Simulation summary

| Compound | Space group | Case | Functional | Remark | Result |
|---|---|---|---|---|---|
| CoSe (cobalt monoselenide) | P-3m1 | - | r2SCAN+rVV10 | - | layer thickness d (between outermost atomic centres) 3.23 Å; monolayer strain on release from the crystal 0.0 %; bulk interlayer spacing 6.42 Å; closest interlayer contact distance 3.84 Å |
| Mg2Sn2As3P | C2 | Sb on Sn's site | r2SCAN+rVV10 with HSE06 band edges | - | number of unpaired spins in charge state +1 0.00; number of unpaired spins in charge state 0 1 |
| Pt2Te3 | R-3m | neutral Te vacancy, site 6c at 0 0 0.36, Te-rich | r2SCAN+rVV10 | - | formation enthalpy 2.0 eV |
| Pb2CdO2BrCl | Cm | - | r2SCAN+rVV10 | - | exfoliation energy 22.1 meV/Å^2; exfoliation energy per atom 75 meV atom⁻¹; vacuum level shift ΔE_vac across the layer 0.09 eV; layer thickness d (between outermost atomic centres) 3.90 Å |
| Cu2HgO4 | I4_1/a | interstitial Cu (Cu_i) | HSE | further charges may be stable | ε(2+/+) − E_v 0.95 eV; E_c − ε(2+/+) 0.66 eV |
| AgNiF3 (130) | Cmcm | top layer Ag, then F, from the bulk band edges | HSE | - | electron affinity 3.4 eV |
| Ti0.75Zr0.25B2 | P6/mmm | chemically disordered alloy | r²SCAN | - | average volume per atom 9 Å³ per atom |
| zircon-type hafnium(IV) silicate | - | Si-on-Hf antisite (Si_Hf) | HSE | the host may rearrange around Si_Hf(+2); shallow levels aren't counted | highest thermodynamically stable charge state 2 e |
| monoclinic zirconium(IV) oxide | - | Ga–vacancy complex (Ga_Zr–V_O) | r²SCAN | - | ε(2+/+) − E_v -0.15 eV; ε(+/-) − E_v 2.98 eV; ε(-/2-) − E_v 4.24 eV; ε(2-/3-) − E_v 4.42 eV |
| alpha-PbO2-type germanium(IV) oxide | - | N at the O position (N_O) | HSE | - | ε(3+/2+) − E_v 0.07 eV; E_c − ε(3+/2+) 3.91 eV; ε(2+/+) − E_v 0.98 eV; E_c − ε(2+/+) 3.00 eV; ε(+/0) − E_v 1.19 eV; E_c − ε(+/0) 2.79 eV |
| Dy2O3 | Ia-3 | P on O's site, in the growth that favours it most | r2SCAN with HSE06 band edges | further charges may be stable | charge-state +3 formation energy (E_F at the VB maximum) -4.60 eV; charge-state +2 formation energy (E_F at the VB maximum) -1.87 eV; charge-state +1 formation energy (E_F at the VB maximum) 0.02 eV; charge-state 0 formation energy (E_F at the VB maximum) 3.59 eV; charge-state -1 formation energy (E_F at the VB maximum) 6.79 eV |
| 3C-SiC | F-43m | Al on Si's site next to interstitial H | HSE | - | defect magnetic moment μ in the q = 0 state 0 μ_B |
| Mg2C (magnesium methanide) | Fm-3m | interstitial Mg (Mg_i) | r2SCAN with HSE06 band edges | further charges may be stable | ε(2+/+) − E_v 1.33 eV; E_c − ε(2+/+) 0.06 eV; ε(+/0) − E_v 1.38 eV; E_c − ε(+/0) 0.02 eV |
| HfZrO4 | Pc | Ti on Hf's site, an ordered alloy | HSE | the host may rearrange around Ti_Hf(+2) | ε(2+/+) − E_v 0.42 eV; E_c − ε(2+/+) 5.16 eV |
| C16H26Cu2N4O12 (010) | P-1 | top layer H (out of H2O), then 2 H (out of 6 H), C, H (out of H2O), H, C, H (out of HO), C and CO2, from the bulk band edges | r2SCAN+rVV10 | - | electron affinity 3.5 eV |
| Sc0.733Sr0.267Ge | Cmcm | random alloy | r²SCAN | - | average volume per atom 21 Å³ per atom |